{"formula": "unsupported (110) nanosheet comprising 8 cationic layers of orthorhombic Pca21-HfO2", "case": "polar along c, each face carrying 1 × 2 Cl in place of 1 O per 36 Å²", "xc": "r2SCAN+rVV10", "remark": "not checked against measurements", "mean bond length in cation plane 1 from each surface, averaged over both sides [angstrom]": 2.155, "mean bond length in cation plane 2 from each surface, averaged over both sides [angstrom]": 2.123, "mean bond length in cation plane 3 from each surface, averaged over both sides [angstrom]": 2.128, "mean bond length in cation plane 4 from each surface, averaged over both sides [angstrom]": 2.128}
{"formula": "H-terminated Si0.5Ge0.5(100)-(2×1) surface with one H per dimer atom", "case": "etch step (*Ge)(*Si)SiF2 + HF(g) + H2O(g) → (*Si)SiF3 + *GeH + H2O(g) (HF breaking the Si-Ge back bond, with H2O as the proton's relay; once the site has reacted with 1 HF), initial bonded neighbors of one Si at the site: F 1.60 Å, F 1.60 Å, Si 2.35 Å, Ge 2.38 Å, 1.22 nm² slab cell", "xc": "rev-vdW-DF2//r2SCAN+rVV10", "remark": "r2SCAN+rVV10 missed its lab check on barriers; a lower path may exist; one random arrangement of the alloy", "energy barrier from the adsorbed state [eV]": 1.09, "transition-state energy vs. reactants at infinite separation [eV]": 0.34, "reverse activation barrier relative to the adsorbed products [eV]": 1.28}
{"formula": "gaseous CHF2O⁺", "case": "rearranged, cation of: difluoromethoxy radical", "xc": "ωB97M-V//ωB97X-D3(BJ)", "spin degeneracy of the electronic ground state": 1}
{"formula": "O vacancy occupied by a single H atom in amorphous In-Ga-Zn-O (In:Ga:Zn = 1:2:1)", "case": "total charge 0, r(Ga–H) = 1.61 Å, r(H···O) = 2.55 Å to the nearest O", "xc": "r²SCAN", "remark": "a learned potential made the glass", "H Bader charge [e]": -0.44}
{"formula": "bare, unpassivated (110) RuAl", "case": "surface Ru atom (bonded to 6 Al and 4 Ru, and to 2 I and Ti of the adsorbate; 0.4 Å above the adsorbate-free surface's top heavy atom) beside intact adsorbed TiI4, θ = 1.00 nm⁻²", "xc": "PBEsol ΔSCF on r2SCAN+rVV10 geometries", "remark": "its lab check passed, but had no case like this; partly dissociated, with a bond stretched by over 18%; its calibration, in a metal, may not carry over; at best metastable, as a reacted form is lower", "Ru 3d5/2 binding energy (referenced to the Fermi level, calibrated to one measured line) [eV]": 279.06}
{"formula": "amorphous TiO2 with 4.1 OH per nm²", "case": "reaction O-H* + Hf(OiPr)4 → O-Hf(OiPr)3* + iPrOH (Hf(OiPr)4 = tetraisopropoxohafnium), 1.46 nm² cell, gas at 10 Pa", "xc": "transition-state theory on ωB97M-V//r2SCAN+rVV10", "remark": "not checked against measurements; includes a surface proton's move; one patch of a glass that a learned potential made; the path is probably at a poor site", "Arrhenius activation energy for desorption of the gaseous product at 250 °C [eV]": 0.91, "log10(k_des/s⁻¹) of the gaseous product at 250 °C": 9.1}
{"formula": "the reaction CH3CHC* → CH2CHC* + H* on Co/Si-terminated CoSi(100)", "xc": "r2SCAN+rVV10//rev-vdW-DF2", "remark": "not checked against measurements; the slab's lower magnetic state isn't used", "reaction energy relative to isolated adsorbed species, without coadsorbate interactions [eV]": 0.13}
{"formula": "bare Ru(0001)", "case": "reaction Ru(EtCp)2 → C14H17Ru* + H* (by C-H scission; Ru(EtCp)2 = bis(ethylcyclopentadienyl)ruthenium) at a full inhibitor layer of thiophene (bound by thiophene → C4H4S*; 2.5 per nm²), less one molecule per cell,, 1.57 nm² cell, gas at 10 Pa", "xc": "transition-state theory on r2SCAN+rVV10", "remark": "not checked against measurements; an unconfirmed saddle; assumes that the H is carried off; with estimated vibrations", "log10 of the site-normalised net rate (s⁻¹) at 150 °C, parallel reactions not considered": 4.2, "log10 of the site-normalised net rate (s⁻¹) at 250 °C, parallel reactions not considered": 4.1, "log10 of the site-normalised net rate (s⁻¹) at 350 °C, parallel reactions not considered": 3.8}
{"formula": "dissociation of adsorbed AlH(CH3)2F into Al(CH3)2F* and H* on Al-terminated Al3Ta(110)", "xc": "harmonic transition-state theory on optB88-vdW//rev-vdW-DF2", "remark": "the same calculation in rev-vdW-DF2 missed its lab check on barriers; an earlier saddle may be higher; no saddle was found on the path", "log10(k_1/s⁻¹), forward step, T = 200 °C": 8.1, "log10(k_1/s⁻¹), forward step, T = 300 °C": 8.8, "log10(k_1/s⁻¹), forward step, T = 400 °C": 9.3}
{"formula": "unsupported (010) nanosheet comprising 6 cationic layers of orthorhombic Pca21-Hf0.5Zr0.5O2", "case": "slab with 1 additional O per side in a 27 Å² cell forming surface peroxide, c as the polar axis, Hf planes alternating with Zr planes", "xc": "r2SCAN+rVV10", "remark": "not checked against measurements", "separation of cation layers 1 and 2 (layer 1 at the face with the higher vacuum level) [angstrom]": 2.553, "separation of cation layers 2 and 3 (layer 1 at the face with the higher vacuum level) [angstrom]": 2.683, "separation of cation layers 3 and 4 (layer 1 at the face with the higher vacuum level) [angstrom]": 2.352, "separation of cation layers 4 and 5 (layer 1 at the face with the higher vacuum level) [angstrom]": 2.684, "separation of cation layers 5 and 6 (layer 1 at the face with the higher vacuum level) [angstrom]": 2.553}
{"formula": "the reaction SiF2* → SiF* + F* on Si-terminated NbSi2(10-12)", "xc": "optB88-vdW//rev-vdW-DF2", "remark": "the same calculation in rev-vdW-DF2 missed its lab check", "E_TS − E_IS, with the adsorbed reactant as initial state [eV]": 0.53, "transition-state energy referenced to the vapor-phase reactant [eV]": -1.23}
{"formula": "interstitial O in amorphous In-Ga-Zn oxide (In:Ga:Zn = 5:1:6)", "case": "at a site where it rests at charge 0 as a peroxide ion, with O bonded to In at 2.20 Å, In at 2.28 Å, In at 2.55 Å, and O bonded to In at 2.23 Å, In at 2.28 Å, Zn at 2.40 Å", "xc": "HSE06 (relaxed in HSE06)", "remark": "a learned potential made the glass; not checked against measurements, and a related check on crystals missed; the RPA puts such levels lower in energy; one site in one model; includes a lasting rearrangement of the glass", "(−2/0) defect level below the bottom of the conduction band [eV]": 0.73}
{"formula": "isolated neutral He–Ba atom pair", "case": "lowest-lying state found, measured from the free-atom dissociation limit", "xc": "scalar-relativistic MP2", "remark": "not checked against measurements", "pair potential V(r) at r = 1.4 Å [eV]": 8.868, "pair potential V(r) at r = 1.5 Å [eV]": 6.411, "pair potential V(r) at r = 1.6 Å [eV]": 4.625, "pair potential V(r) at r = 1.8 Å [eV]": 2.425, "pair potential V(r) at r = 2 Å [eV]": 1.328, "pair potential V(r) at r = 2.2 Å [eV]": 0.794}
{"formula": "YAG (yttrium aluminium garnet)", "sg": "No. 230", "case": "molybdenum incorporated on the yttrium sublattice", "xc": "DD-RSH-CAM", "spectral width of the emission at T = 300 K (h⁺ capture, initial q = 0) [eV]": 0.76}
{"formula": "conversion of adsorbed Pt(CH3) and adsorbed oxygen into adsorbed Pt(CH2) and adsorbed OH on Pt(111)", "xc": "harmonic transition-state theory on rev-vdW-DF2", "remark": "this method missed its lab check on barriers", "log10 of the forward reaction rate per site in s⁻¹ at unit coverages and 200 °C": -2.5, "log10 of the forward reaction rate per site in s⁻¹ at unit coverages and 300 °C": 0.0, "log10 of the forward reaction rate per site in s⁻¹ at unit coverages and 400 °C": 1.8, "log10 of the reverse rate constant in s⁻¹ at 300 °C, per site at unit coverages": 1.6}
{"formula": "amorphous In-Ga-Zn-O (In:Ga:Zn = 10:1:1)", "case": "O atom (bonded to 2 In and 1 Ga; 3.49 Å from the defect) at interstitial H (charge +1; as a hydroxyl; nearest metals In at 2.7 Å, In at 2.7 Å, In at 2.8 Å, In at 2.8 Å and In at 2.9 Å)", "xc": "r²SCAN", "remark": "such values missed their lab check; a learned potential made the glass", "oxygen-17 quadrupolar coupling C_Q [MHz]": 3.84, "asymmetry parameter of the nuclear quadrupole interaction": 0.69}
{"formula": "single interstitial Mo atom in a-Ga2O3", "case": "charge state q = 0, lowest-energy site per supercell, averaged over supercells", "xc": "DD-PBE0 on r2SCAN geometries", "remark": "not checked against measurements; a learned potential made the glass; charge or spin leaves the guest in some cells; an electronic state is unsure; this method may prefer other sites", "dissolution energy with respect to a free Mo atom [eV]": -3.41}
{"formula": "isolated neutral S–Cl atom pair", "case": "lowest-lying state found, measured from the free-atom dissociation limit", "xc": "scalar-relativistic CCSD(T)", "remark": "not checked against measurements", "pair potential V(r) at r = 1 Å [eV]": 75.03, "pair potential V(r) at r = 1.1 Å [eV]": 46.02, "pair potential V(r) at r = 1.2 Å [eV]": 27.12, "pair potential V(r) at r = 1.3 Å [eV]": 15.11, "pair potential V(r) at r = 1.4 Å [eV]": 7.586, "pair potential V(r) at r = 1.5 Å [eV]": 2.949}
{"formula": "bare Mo(110)", "case": "full inhibitor layer of methanethiol (bound by MeSH → CH3S* + ½ H2), 1.54 nm² cell, 7.8 molecules per nm²", "xc": "rev-vdW-DF2//r2SCAN+rVV10", "remark": "r2SCAN+rVV10 missed its lab check on layers' densities and losses; its electronic state is in doubt", "mean energy of reaction per molecule [eV]": -2.07, "ΔE_r of re-attaching the weakest-held molecule [eV]": -1.38}
{"formula": "Al2O3 on In0.5Ga0.5As(110)", "case": "As atom (bonded to 1 Al at 2.45 Å, 2 Ga at 2.57 Å and 1 In at 2.67 Å; 0.7 Å into the In0.5Ga0.5As from the interface) in a stack", "xc": "HSE", "remark": "one small model of the interface; the alloy is an ordered stand-in", "ground-state intrinsic atomic orbital charge q_IAO of As [e]": -0.24}
{"formula": "the reaction 1/2 [CoCl2]2(g) + HCHO(g) → Co(s) + CO(g) + 2 HCl(g)", "xc": "ωB97M-V with measured sublimation enthalpies", "remark": "this method missed its lab check", "ΔH_298K for the reaction [eV]": -0.25}
{"formula": "asymmetric 81° grain boundary (5 -2 2)/(-9 5 -6) in L10 TiAl", "xc": "r²SCAN", "remark": "not checked against measurements; sensitive to the k-points", "γ_GB [J m-2]": 1.07}
{"formula": "Na2AuSn3", "sg": "No. 194", "case": "structure optimized with r2SCAN", "xc": "PBEsol + Boltzmann transport with a constant mean free path", "remark": "the same calculation in r2SCAN missed its lab check; the mean Hall coefficient's sign depends on the scattering that is assumed", "weak-field ordinary Hall coefficient at 295 K with the magnetic field along the a axis [×10⁻¹⁰ m³/C]": -30.6, "low-field ordinary Hall coefficient R_H at 295 K for B ∥ c [×10⁻¹⁰ m³/C]": 5.92, "ordinary Hall coefficient R_0 in the weak-field limit at 295 K, averaged over directions (negative for electron-like carriers) [×10⁻¹⁰ m³/C]": -18.4}
{"formula": "amorphous InGaZnO4 slab with an areal density of 6.9 OH per nm²", "case": "etch step *In + *OH + HI(g) → *In-I + H2O(g) (HI turning OH into H2O, with its I going to In), 1.16 nm^2 surface supercell", "xc": "r2SCAN+rVV10", "remark": "not checked against measurements; no saddle was found; one patch of a glass that a learned potential made; the barrier from the intact adsorbed state is unknown; the surface is metastable, as it has a lower form", "activation energy from the initial state [eV]": 0.00}
{"formula": "gaseous BMe2I", "case": "name: iododimethylborane", "xc": "B2GP-PLYP-D3(BJ)//ωB97X-D3(BJ)", "remark": "not checked against measurements; the ion is at best metastable", "adiabatic electron affinity [eV]": -0.02, "anion vertical detachment energy [eV]": 0.86}
{"formula": "gas-phase reaction ZnCl(NMe2) → ZnHCl + MeN=CH2", "xc": "ωB97M-V//PBE0-D3(BJ)", "remark": "not checked against measurements", "heat of reaction at 298 K (ΔH, negative if exothermic) [kJ/mol]": 83.4, "ΔG_r at 298 K and 1 bar [kJ/mol]": 40, "ΔG_r at 500 K and 1 bar [kJ/mol]": 9, "ΔG_r at 700 K and 1 bar [kJ/mol]": -23}
{"formula": "hydrogen-passivated Si(100)-2×1 surface with a single H on every dimer atom", "case": "C atom (in C5H6F3O2; bonded to H and 2 C) of reacted trifluoroacetylacetone (enol) (turned into C5H6F3O2 (with H from the slab, on Si)), θ = 0.85 nm⁻²", "xc": "r2SCAN+rVV10", "remark": "other products may be lower", "C–H bond length [angstrom]": 1.08, "shortest C-C bond distance [angstrom]": 1.34, "longest C-C bond distance [angstrom]": 1.49, "z coordinate relative to the highest non-hydrogen atom of the slab without adsorbate [angstrom]": 3.6}
{"formula": "gaseous CClBr2⁺", "case": "singlet, cation of: dibromochloromethyl radical", "xc": "ωB97X-D3(BJ)", "distance between the carbon and chlorine atoms [angstrom]": 1.640, "distance between the central C atom and a coordinating Br atom [angstrom]": 1.800, "bond angle ∠(Br–C–Br) [deg]": 120, "∠Br–C–Cl [deg]": 120}
{"formula": "surface reaction Ir(CH3C(O)CC(CH3)O)_ads → Ir_ads + CH3C(O)CC(CH3)O_ads on Ir(111)", "xc": "RPBE//rev-vdW-DF2", "E_TS − E_IS, with the adsorbed reactant as initial state [eV]": 0.78}
{"formula": "the aqueous conversion of [W(OH)5(H2O)]⁻ (distorted octahedral, triplet) to [W(OH)5]⁻ (trigonal bipyramidal, triplet)", "case": "balanced by liquid water", "xc": "LC-ωPBE-D3(BJ)/SMD//B3LYP-D4 with no outer waters", "remark": "not checked against measurements", "standard Gibbs energy change (ΔG°, 25 °C) [kJ/mol]": -5.3}
{"formula": "B1 magnesium monoxide", "case": "missing oxygen atom, lowest-energy structure taken separately for each charge", "xc": "DD-r2SCAN", "remark": "not checked against measurements", "Ω_rel at q = 0 [Å^3]": 2.1, "dE_f/dε for biaxial strain in the (001) plane, tension positive, q = 0 [meV/%]": -33, "formation energy change per unit tensile strain under [110] uniaxial stress, defect charge 0 [meV/%]": -15}
{"formula": "Cu(111) with adsorbed C2H5", "xc": "rev-vdW-DF2", "net Bader charge of the adsorbate [e]": -0.25, "work function change upon adsorption at one adsorbate per 0.9 nm² [eV]": -0.41, "upper end of the adsorbate's harmonic vibrational spectrum [cm-1]": 2986}